First-principles data

orthorhombic CdZnSeS in P222 by DFT (r2SCAN) => average volume per atom 24 Å³ per atom
trigonal Ni3Pt8Cu in P-3m1, (0001)-oriented surface, slab: large by DFT (r2SCAN) => F adsorption energy (r2SCAN) 0.86 eV
hexagonal CsSc2Zr2N5 in P63/mmc by DFT (r2SCAN) => net magnetization 0.0 μB/atom
tetragonal Rb2TeCl4 in I4/mmm by r2SCAN+rVV10 => bulk modulus B 14 GPa
hexagonal Zr5Sn3O in P63/mcm by DFT (r2SCAN) => shear modulus 67 GPa, Young's modulus of elasticity 172 GPa
triclinic LiCu5Mg3Zn4Al4Se16 in P1, (1-12)-oriented surface by DFT (r2SCAN) => surface formation energy 0.5 J m-2
tetragonal Na2Ni2Rh2AlSi3 in P4mm by r2SCAN+rVV10 => shear modulus 40 GPa, Young's modulus of elasticity 102 GPa
Fe4Ni5Pt3 in Pmmm by DFT (r2SCAN) => shear modulus 89 GPa, Young's modulus of elasticity 234 GPa
tetragonal Ca4PdO5 in I4/m, spin polarisation off by r2SCAN+rVV10 => mass density 4.41 g/cm³, atomization energy per atom 5.39 eV atom⁻¹, density of states at the Fermi level 0.973 per eV per atom
CuAlTe2 in I-42d by DFT (r2SCAN) => shear modulus 27 GPa, Young's modulus of elasticity 70 GPa
triclinic Zr6Ge2Si9P in P-1, (001)-oriented surface by DFT (r2SCAN) => H adsorption energy (r2SCAN) 0.16 eV, S adsorption energy (r2SCAN) -1.10 eV, E_ads(H) − E_ads(S) (r2SCAN) 1.26 eV
hexagonal Ru2TiGe in P63/mmc by hybrid DFT (HSE06) => mass density 8.96 g/cm³, E_compound − E_competing phases 592 meV per atom
orthorhombic Y2Cu2O5 in Pna21 by hybrid DFT (HSE06) (remark: the magnetic order is undecided) => net magnetization 0.0 μB/atom
triclinic CuTi16V7O40 in P-1 by r2SCAN+U => bulk modulus B 187 GPa
Y4Hf5N10 in C2/m, (10-2) surface by DFT (r2SCAN) => WF 2.3 eV
orthorhombic Hf3CoPt2Sn3 in Imm2 by DFT (r2SCAN) => bulk modulus B 144 GPa
monoclinic Ba2Gd3Bi3TeO13 in C2/m by DFT (r2SCAN) (remark: the magnetic order is undecided) => highest magnetic moment on any atom 6.88 μB, volume magnetization μ0M 0.00 T, energy gain of the FM state over the most stable alternative spin configuration -2 meV per magnetic atom
cubic Y3Cu3Sb4 in I-43d, elements: metals by r2SCAN+rVV10 (remark: another defect is cheaper) => minimum anti-site pair energy 5.16 eV
tetragonal Li2BaGeTe4 in I-42m by HSE06+D3 => calculated minimum vertical gap between the valence and conduction bands 0.73 eV, bandgap calculated with spin–orbit coupling (SOC) 0.74 eV, mass density 5.13 g/cm³, E_compound − E_competing phases 13 meV per atom
orthorhombic selenium dioxide in Pbcm by r2SCAN+rVV10 => E_compound − E_competing phases 32 meV per atom
monoclinic In2Ga4Al2SbAs7 in Pm by r2SCAN+rVV10 => average volume per atom 25 Å³ per atom
tetragonal niobium monoboride in I41/amd by DFT (r2SCAN) => shear modulus 201 GPa, Young's modulus of elasticity 485 GPa
Sc2Hf5Ti2N10 in P-1 by DFT (r2SCAN) => enthalpy of formation -2.0 eV atom⁻¹
monoclinic AgAu2Sc2InO6 in C2/m by hybrid DFT (HSE06) => calculated Eg 1.8 eV